* (001)-oriented baddeleyite-type hafnia surface, 10.4 Å film: MACE-MPA-0 (machine-learned potential) surface energy γ 1.19 J/m^2
* (100)-oriented Mg₃H₂Cl₄ surface (No. 139), 3.6 Å film: DFT-PBEsol surface energy γ 0.29 J/m^2
* (001)-oriented ScZr₂C₃ surface (No. 139), 6.9 Å film: PET-OMAD-S (machine-learned potential) surface energy γ 1.70 J/m^2
* KBiS2 (R-3m), (11-20) surface, 6.1 Å film: SevenNet-l3i5+D3(BJ) (machine-learned potential) surface energy γ 0.67 J/m^2
* cassiterite (stannic oxide), (110) facet, 13.5 Å film: DFT (LDA) surface energy γ 1.33 J/m^2
* rutile GeO2 (P42/mnm), (001) surface, 5.8 Å film: DFT (LDA) surface energy γ 1.59 J/m^2
* (10-11)-oriented BaAg₂S₂ surface (No. 164), 13.5 Å film: DFT-PBE surface energy γ 0.50 J/m^2
* magnesium metagermanate (MgGeO₃) (No. 12), (001) facet, 18.7 Å film: DFT (LDA) (remark: doubtful: it includes the strain energy of another functional's geometry) surface energy γ 0.93 J/m^2
* BaTaS3 (P63/mmc), (10-10) surface, 11.8 Å film: DFT-PBE (remark: doubtful: it includes the strain energy of another functional's geometry) surface energy γ 0.28 J/m^2
* (100)-oriented NaAlGe surface (No. 129), 10.5 Å film: DFT-PBEsol (remark: doubtful: it includes the strain energy of another functional's geometry) surface energy γ 0.64 J/m^2
* (111)-oriented L12 MnZn₃ surface, 4.4 Å film: PET-OMat-S (machine-learned potential) (remark: not the ground state) surface energy γ 0.93 J/m^2
* (110)-oriented zinc blende aluminum arsenide surface (No. 216), 18.1 Å film: DFT-PBE (remark: doubtful: it includes the strain energy of another functional's geometry) surface energy γ 0.75 J/m^2
* L12 Ag3Au (Pm-3m), (111) surface, 7.2 Å film: EAM (force field) surface energy γ 0.94 J/m^2
* (110)-oriented rock salt barium telluride surface (No. 225), 9.8 Å film: DFT-PBE surface energy γ 0.54 J/m^2
* rubidium graphite (RbC₈) (No. 191), (10-10) facet, 8.5 Å film: DFT-PBE (remark: doubtful: it includes the strain energy of another functional's geometry) surface energy γ 2.63 J/m^2
* (001)-oriented TiAl₂ surface (No. 63), 3.8 Å film: SevenNet-0 (machine-learned potential) surface energy γ 1.66 J/m^2
* Ni2GeSi (Pmc21), (010) surface, 5.6 Å film: DFT (LDA) (remark: doubtful: it includes the strain energy of another functional's geometry) surface energy γ 2.35 J/m^2
* rock-salt BaS (Fm-3m), (110) surface, 6.8 Å film: DFT-PBEsol surface energy γ 0.79 J/m^2
* (11-20)-oriented Mg₂CdZnO₄ surface (No. 156), 5.0 Å film: MACE-MPA-0+D3(BJ) (machine-learned potential) surface energy γ 1.31 J/m^2
* (100)-oriented ordered Mg₀.₆Zn₀.₄O surface (No. 12), 4.4 Å film: rigid-ion Morse (force field) surface energy γ 2.91 J/m^2
* RhCoAl2 (P4/mmm), (110) surface, 8.3 Å film: DFT-PBE surface energy γ 1.97 J/m^2
* (010)-oriented Ni₃Sn₃Bi surface (No. 8), 10.2 Å film: DFT-r2SCAN surface energy γ 0.98 J/m^2
* (010)-oriented AgBiO₂ surface (No. 12), 5.3 Å film: DFT-PBEsol surface energy γ 0.50 J/m^2
* (110)-oriented TiCoNiAl surface (No. 99), 8.3 Å film: DFT-r2SCAN (remark: doubtful: it includes the strain energy of another functional's geometry) surface energy γ 1.70 J/m^2
* manganese ditelluride (MnTe₂) (No. 227), (001) facet, 10.9 Å film: DFT-PBE surface energy γ 0.31 J/m^2
* ScGaO3 (Pnma), (001) surface, 10.0 Å film: DFT-r2SCAN surface energy γ 1.71 J/m^2
* KHg2 (Imma), (110) surface, 10.8 Å film: PET-OMAD-S (machine-learned potential) surface energy γ 0.31 J/m^2
* (110)-oriented SnSi₂ surface (No. 141), 8.7 Å film: DFT (LDA) surface energy γ 1.16 J/m^2
* MoRu3 (P63/mmc), (0001) surface, 8.6 Å film: DFT-r2SCAN surface energy γ 2.56 J/m^2
* (0001)-oriented hexagonal close-packed palladium surface, 13.9 Å film: DFT-PBEsol (remark: doubtful: it includes the strain energy of another functional's geometry) surface energy γ 1.62 J/m^2 [experimental value: Pd (fcc, Fm-3m): mean surface energy 2.1 J/m²]
* (11-20)-oriented TiAlN₂ surface (No. 156), 6.3 Å film: PET-OMat-S (machine-learned potential) surface energy γ 1.62 J/m^2
* HfZrH4 (C2/m), (010) surface, 3.5 Å film: PET-MAD-S 1.6 (machine-learned potential) surface energy γ 1.52 J/m^2